| Formula | Symmetry | System | Method | Remark | Surface energy γ [J/m2] |
|---|---|---|---|---|---|
| orthorhombic Al2CS(001) surface | Pna21, No. 33 | - | DFT-r2SCAN | may be polar | 1.6 |
| monoclinic LiAc2AgO4(10-1) surface | P21, No. 4 | - | DFT-r2SCAN | - | 0.8 |
| triclinic PbLa7GaAl7O24(001) surface | P1, No. 1 | - | DFT-r2SCAN | may be polar | 1.6 |
| orthorhombic Zr6ReZn5(132) surface | Cmmm, No. 65 | - | DFT-r2SCAN | - | 1.9 |
| orthorhombic NbPS(001) surface | Immm, No. 71 | - | r2SCAN+rVV10 | - | 0.8 |
| triclinic Cs4Li4Cu2Ga2Se5S3(10-2) surface | P1, No. 1 | - | DFT-r2SCAN | - | 0.4 |
| cubic K3BiS3(301) surface | P213, No. 198 | - | DFT-r2SCAN | - | 0.3 |
| tetragonal Ti2Cu2GeSi(112) surface | I4mm, No. 107 | - | DFT-r2SCAN | - | 1.6 |
| Gd2Zr2O7 | Fd-3m | (110) surface | DFT-r2SCAN | - | 1.4 |
| trigonal Ba23HgSb8(BO3)8(01-12) surface | P3m1, No. 156 | - | DFT-r2SCAN | may be polar | 0.6 |
| Ta2Ir8Si | P4/mmm | (001) surface | DFT-r2SCAN | - | 2.4 |
| triclinic Mg4NiV3P16O48(100) surface | P-1, No. 2 | - | r2SCAN+U | may be polar | 0.9 |
| rhombohedral NaSbTe2(10-11) surface | R-3m, No. 166 | - | r2SCAN+rVV10 | - | 0.4 |
| tetragonal TlHfO(AsO4) | P41, No. 76 | (101)-oriented surface | DFT-r2SCAN | may be polar | 0.8 |
| orthorhombic MgNiGa2(010) surface | Cmcm, No. 63 | NM calculation | r2SCAN+rVV10 | - | 1.2 |
| monoclinic Cu16Cd8GeSi8Te7S24(11-1) surface | Cm, No. 8 | - | DFT-r2SCAN | - | 0.4 |
| triclinic In7GeCAs7S32(-111) surface | P1, No. 1 | - | r2SCAN+rVV10 | - | 0.5 |
| monoclinic In5Te6(131) surface | C2/m, No. 12 | - | r2SCAN+rVV10 | - | 0.4 |
| orthorhombic Zr2AlGeSi2(102) surface | Amm2, No. 38 | - | DFT-r2SCAN | - | 1.6 |
| orthorhombic Fe3Al2Si4(010) surface | Cmcm, No. 63 | NM calculation | DFT-r2SCAN | - | 1.9 |
| D022 NbGa3(110) surface | - | - | DFT-r2SCAN | - | 1.4 |
| rhombohedral bismuth scandate(11-23) surface | R3c, No. 161 | - | DFT-r2SCAN | - | 1.1 |
| monoclinic Bi2Mg3O6(OH)4(021) surface | Cm, No. 8 | - | r2SCAN+rVV10 | - | 0.9 |
| tetragonal Ti3Si2(221) surface | P4/mbm, No. 127 | - | DFT-r2SCAN | - | 2.3 |
| monoclinic Ba4As2Te(22-1) surface | Cc, No. 9 | - | r2SCAN+rVV10 | - | 0.7 |
| orthorhombic Hf2PtN(130) surface | Cmcm, No. 63 | - | DFT-r2SCAN | - | 1.9 |
| tetragonal AcNi2As2(116) surface | I4/mmm, No. 139 | NM calculation | DFT-r2SCAN | - | 0.8 |
| ThCr2Si2-type NdCo2Si2(001) surface | - | NM calculation | DFT-r2SCAN | - | 1.6 |
| La23RuO24(O2)12 | Pm | (10-1) surface | DFT-r2SCAN | perhaps lowered by a distortion | 0.7 |
| tetragonal BaSr2AgCdS3F3(116) surface | P-4m2, No. 115 | - | DFT-r2SCAN | - | 0.6 |
| LiZr2Nb2Ge2O | P4/nmm | (001) surface | DFT-PBEsol | - | 0.8 |
| HfIrGe | Pnma | (101) surface | DFT-r2SCAN | - | 1.9 |